Computed values

monoclinic K₂COS₂·2H₂O (C2)
functional: r2SCAN
volume: 16.0 Å³ per atom

rhombohedral Ta₄As₂Te₃ (R3m)
functional: r2SCAN+rVV10
energy of formation: -0.43 eV per atom